First-principles data

[PBEsol ΔSCF on r2SCAN+rVV10 geometries] clean C54 TiSi2(001) surface, F atom (bonded to Ti of the surface; one of 3 alike) of reacted ClF3 (split into Cl (on Ti) and 3 × F (on Ti)), coverage 0.64 per nm² (remark: not checked against measurements; the thin slab distorts; the surface is metastable, as it has a lower form; other products may be lower): core-level F 1s binding-energy shift (relative to F bonded to Cl in gaseous ClF3, a mean over 3 such atoms, after adding the adsorbate-free surface's work function) = -5.57 eV
[DD-PBE0 on HSE06 geometries] rutile SnO2 [P42/mnm], aluminum–niobium complex (AlSn–NbSn), charge +1, spin 1/2, about Cs symmetry, nucleus: Nb with 6 O at 1.89 to 2.08 Å, part of the defect, 4.69 Å from the atom with the most spin: net spin on the atom (in its Voronoi cell) = 0.000 electrons
[r2SCAN+rVV10] BaTiO3 (perovskite, 8 f.u. cell, 4 Ca in place of Ba, 4 Hf in place of Ti), one quasi-random cell, stress-free, space group P1 (remark: not checked against measurements): mean bond length of Hf = 2.069 Å, shortest bond of Hf = 2.003 Å, effective coordination number of Hf = 5.9, largest displacement of Hf from its ideal site = 0.13 Å, largest displacement of O from its ideal site = 0.54 Å
[r2SCAN molecular dynamics] Si(100)-(2×1):Br with one Br per dimer Si atom, one impact of a neutral 5 eV F atom, incident along the normal, aimed at a point 0.1 Å from the highest Si atom, on a line that passes 0.77 Å from Br 2.1 Å above the top and 0.10 Å from Si at the top, slab at 0 K, depths below the host's highest atom, negative above it (remark: one trajectory, not a mean): kinetic energy of the slab (at 1.2 fs) = 0.00 eV, kinetic energy of the slab (at 9.7 fs) = 0.00 eV, kinetic energy of the slab (at 18 fs) = 0.01 eV, kinetic energy of the slab (at 26.5 fs) = 0.03 eV, kinetic energy of the slab (at 31.2 fs) = 0.41 eV, kinetic energy of the slab (at 40.4 fs) = 1.95 eV
[rev-vdW-DF2] α-cristobalite SiO2(101) with 4.9 single silanols per nm², band of the bend of OH bonded to Si (the higher in wavenumber of 2 such; one mode per cell) at the reacting site after the step O-HfI3* + NH3 → O-HfI2(NH2)* + HI (earlier: HfI4 binds at O-H and loses I as HI), 1.6 nm² cell (remark: not checked against measurements; the product may have lower forms): infrared intensity (per cell, field normal to the surface) = 15 km/mol
[DFT-HSE06] 4H-SiC [P63mc], magnesium–magnesium complex (MgSi–MgSi), 4H polytype, charge 0, spin 2, on the hexagonal site of Si and the quasi-cubic site of Si, about C1 symmetry, nucleus: Mg with 4 C at 2.06 to 2.13 Å, part of the defect, 2.06 Å from the atom with the most spin (remark: a state with opposed spins is lower; the ground state is unsure): quadrupole coupling eQVzz/h of ²⁵Mg = -7.38 MHz, field-gradient asymmetry η = 0.50, net spin on the atom (in its Voronoi cell) = 0.137 electrons, net s spin on the atom (in its PAW sphere) = -0.008 electrons, net p spin on the atom (in its PAW sphere) = 0.049 electrons, net d spin on the atom (in its PAW sphere) = 0.020 electrons
[r2SCAN+rVV10] a single Rh adatom on Ag(111): distance to the nearest Ag atom (at its lowest site) = 2.63 Å, height above the clean surface's outermost atom (at its lowest site) = 1.95 Å, Bader charge (at its lowest site) = -0.04 e, magnitude of its Hirshfeld spin moment (at its lowest site) = 1.30 μB, energy in the hcp hollow less that in the fcc hollow = 0.026 eV
[HSE06 on r2SCAN+rVV10 geometries] AbC BaC-stacked antiparallel heterobilayer of CdI2-type ZnBr2 (top) and PtSe2 (bottom), sites lettered from the bottom, anions in capitals, strained to a common lattice (remark: not checked against measurements): theoretical band gap = 1.96 eV
[PBEsol on r2SCAN geometries] cubic HfC [Fm-3m], vacancy-assisted niobium migration, on Hf's site, paired with a vacancy of Hf (remark: not checked against measurements; activation energies built on it missed their lab check): migration barrier (in all three dimensions) = 6.26 eV, top of the highest hop in which the guest moves (above the lowest guest-vacancy pair) = 6.28 eV
[PBEsol on HSE06 geometries] m-ZrO2, carbon–germanium complex (CO–GeZr), charge +1, spin 1/2, on the O site with 4 Zr at a mean 2.21 Å, about C1 symmetry, nucleus: Ge with 3 O at 1.78 to 1.81 Å and 1 C at 1.90 Å, part of the defect, 1.9 Å from the atom with the most spin (remark: this charge is never the stable one; the isotropic part lacks core polarization): isotropic ⁷³Ge hyperfine coupling a = 25.2 MHz, axial ⁷³Ge hyperfine coupling b (A∥ = a + 2b) = -1.37 MHz
[TASK on r2SCAN+rVV10 geometries] a shorted capacitor of polar (Pca21) ZrO2 (001) between Ti-ended TiN(111) electrodes, 8 cation planes thick, rock-salt TiN strained to fit the film, abrupt single-domain model, polarization counted from cubic fluorite, with 1/2 N added for each outermost cation at its top interface, polarized away from the top interface (remark: not checked against measurements; a band edge is near the Fermi level in r2SCAN+rVV10, so carriers may spill into the film; electrons in the film probably pin an interface's barrier; a band edge is near the Fermi level in r2SCAN+rVV10, so carriers may spill into the film in the reference capacitor; electrons in the film probably pin an interface's barrier in the reference capacitor): shift of the top interface's electron barrier from the stoichiometric interface's = 0.13 eV
[HSE06+rVV10 on r2SCAN+rVV10 geometries] lone scandium atom on a free-standing one-layer InSe membrane with one missing Se atom in the top face, where it lands from above, in a periodic sheet of 63 atoms: highest filled level relative to the vacuum (on the atom's side) = -5.10 eV, lowest empty level relative to the vacuum (on the atom's side) = -3.91 eV
[r2SCAN+rVV10//rev-vdW-DF2] CH3CH2OH(ads) → CH3CHOH(ads) + H(ads) on Rh(111) with 1.3 nm⁻² of preadsorbed hexafluoroacetylacetonate, 1.57 nm² cell, hfac: hexafluoroacetylacetonate (remark: the same calculation in rev-vdW-DF2 missed its lab check on clean surfaces' barriers; the slab's lower magnetic state isn't used): activation barrier from the adsorbed reactant = 0.81 eV, reverse activation barrier from the separately adsorbed products = 0.83 eV
[DFT-HSE06] an O vacancy with added F near the interface of amorphous Al2O3 on amorphous SiO2, 1.7 Å into the amorphous SiO2 from interface 1 (remark: one site in one model; not checked against measurements): binding energy (positive if bound) relative to interstitial F 4.7 Å into the amorphous SiO2 (Fermi level at the VBM of amorphous Al2O3) = 4.18 eV, binding energy (positive if bound) relative to interstitial F 4.7 Å into the amorphous SiO2 (Fermi level at mid-gap of amorphous Al2O3) = 4.16 eV
[ωB97M-V//ωB97X-D3(BJ)] ligand redistribution SiH3I(g) + BH3(g) → SiH4(g) + BH2I(g) (remark: not checked against measurements): activation enthalpy at 298 K (from separated reactants, singlet path) = 42.5 kJ/mol
[r2SCAN+rVV10//rev-vdW-DF2] the reaction SiH2Cl2* → SiH2Cl* + Cl* on Si-terminated NiSi2(111) precovered with 5.2 CH2CHCH2 per nm², 1.15 nm² cell (remark: the same calculation in rev-vdW-DF2 missed its lab check on clean surfaces' barriers; the layer has a lower arrangement that the search missed; the surface itself rearranges; the layer rearranges into a higher form than its reference, and a lower one may exist; the search may have missed a lower arrangement of the layer; the barrier may be too low, as DFT didn't follow the whole path): energy of the transition state relative to the gas-phase reactant = 1.20 eV
[r2SCAN+rVV10] Si2Cl6 adsorbed on a free monolayer of WS2, coverage 0.72 per nm², intact: net Bader charge on the adsorbate = 0.00 e, vacuum level shift on adsorption = -0.06 eV
[PBEsol on rescaled r2SCAN geometries] orthorhombic HfSi2 [Cmcm], freestanding 1.09-nm-thick (001)-oriented thin film, 6 atomic layers, 300 K, current along [100] (remark: not checked against measurements): ballistic conductance per width (Fermi level shifted by -0.2 eV) = 6.24 G₀/nm, ballistic conductance per width (Fermi level shifted by -0.1 eV) = 5.75 G₀/nm, ballistic conductance per width (Fermi level shifted by +0.1 eV) = 5.37 G₀/nm, ballistic conductance per width (Fermi level shifted by +0.2 eV) = 4.73 G₀/nm
[DFT-HSE06] 2H-AlN, oxygen–titanium complex (ON–TiAl), charge 0, spin 1, about Cs symmetry, nucleus: Ti with 3 N at 2.06 to 2.14 Å and 1 O at 2.16 Å, part of the defect and with the most spin (remark: transition-metal guests' couplings missed their lab check; much of the isotropic part may be the PAW potential's error; the orbital term is left out, and may be large): isotropic ⁴⁷Ti hyperfine coupling a = 33.5 MHz
[RPBE//r2SCAN+rVV10] hydroxylated wz-ZnO(0001) with 5.6 bridging OH per nm², reaction OH* + H2S → SH* + H2O (surface group's replacement), 1.08 nm² cell (remark: not checked against measurements; the polar slab has an unscreened field): adsorption energy before reaction (negative if bound) = 0.21 eV, reaction energy (from the separated reactants to the separated products, at the best site found) = -0.64 eV
[rev-vdW-DF2] CH3I* on Al/Cu-terminated η2-CuAl(001), Miller indices in the b < c < a setting (remark: this method missed its lab check): adsorption energy (negative if bound) = -0.60 eV, formation energy (against CH4(g), HI(g) and H2(g)) = 0.06 eV
[LAK on r2SCAN geometries] amorphous In-Ga-Zn oxide (In:Ga:Zn = 1:1:2), In atom (bonded to 6 O; to 5 O without the defect; 3.94 Å from the defect) at an O vacancy (charge +2; the missing O was bonded to 4 Zn; nearest metals Zn at 1.9 Å, Zn at 2.2 Å, Zn at 2.4 Å, Zn at 2.7 Å and Zn at 2.9 Å) (remark: such values missed their lab check, which had only other elements; a learned potential made the glass): quadrupole coupling C_Q of ¹¹⁵In = 244 MHz
[RPBE on r2SCAN geometries] interstitial Ga in amorphous Ru50Ti50, relaxed from the largest voids, mean over sites (remark: the same calculation in r2SCAN missed its lab check; a learned potential made the glass; single hops understate the barrier to diffusion): barrier of the easiest single hop = 1.12 eV
[HSE06-D3(BJ)//r2SCAN+rVV10] bulk NiO [Fm-3m], etch reaction NiO(s) + 2 HCl(g) + CO(g) → NiCl2(CO)(g) + H2O(g) (remark: only r2SCAN+rVV10 has a lab check's verdict; another spin state is close in energy): overall reaction energy per atom removed = 0.35 eV